{"formula": "Al3As2Sb", "sg": "P3m1", "case": "uniaxial strain ε = -0.75% along [1-100]", "xc": "PBEsol", "lattice parameter a [Å]": 4.099, "c lattice constant [Å]": 20.40, "ρ [g/cc]": 3.924, "average nearest-neighbor distance [Å]": 2.503, "shortest center-to-vertex distance in the As coordination polyhedron [Å]": 2.468, "distance from As to its farthest first-shell neighbor [Å]": 2.500}
{"formula": "NiMn intermetallic", "sg": "Amm2", "case": "at a pressure of 15 GPa", "xc": "PBEsol", "calculated E_gap [eV]": 0.00, "experiment": "NiMn (L1_0, P4/mmm) at ambient pressure: band gap 0 eV (a metal, no gap)"}
{"formula": "CsRbGe2Cl6", "sg": "Pm", "case": "uniaxial strain ε = -0.8% along [100]", "xc": "revPBE+D3(BJ)", "effective mass of electrons [mₑ]": 1.23}
{"formula": "TiNbRu4Al2", "sg": "P4/mmm", "xc": "PET-OMat-S (machine-learned potential)", "bulk modulus K [GPa]": 213}
{"formula": "hafnium zirconium selenide Hf3ZrSe8", "case": "2D sheet, +1.5% in-plane biaxial strain", "xc": "r2SCAN", "strain energy [meV per atom]": 4.801, "average in-plane stress σ2D (+ tensile, − compressive) [N/m]": 1.263}
{"formula": "niobium titanium nitride Nb3TiN4", "sg": "P-6m2", "case": "-3% (0001) biaxial strain", "xc": "PET-MAD-S 1.6 (machine-learned potential)", "average volume per atom [Å3/atom]": 10.1}
{"formula": "TlPbCl2Br", "sg": "Pmma", "xc": "GLLB-SC", "effective mass of electrons [mₑ]": 0.54}
{"formula": "Sr2HfZrO6", "sg": "P4/mmm", "xc": "LDA", "calculated minimum vertical band gap [eV]": 3.631}
{"formula": "strontium diiodide (SrI2)", "sg": "Pnma", "case": "uniaxial strain ε = +0.75% along [100]", "xc": "PBE", "calculated E_gap [eV]": 3.80}
{"formula": "Ga2AlAs3", "sg": "P3m1", "case": "+1.5% biaxial strain in the (0001) plane", "xc": "PET-OMAD-S+D3(BJ) (machine-learned potential)", "remark": "without LO-TO splitting", "highest Γ-point phonon frequency [cm-1]": 365}
{"formula": "ZrS2", "sg": "I-42d", "xc": "MACE-MPA-0 (machine-learned potential)", "elastic stiffness coefficient c44 [GPa]": 8.67, "ν_VRH": 0.251, "polycrystalline longitudinal elastic wave velocity vl [km s⁻¹]": 2.929, "S-wave velocity of the polycrystalline material [km s⁻¹]": 1.690, "θD from elastic constants [K]": 178.3}
{"formula": "GeSi5C6", "sg": "P31m", "case": "+1% biaxial strain in the (10-10) plane, other dimensions held", "xc": "HSE06", "calculated E_gap [eV]": 3.22}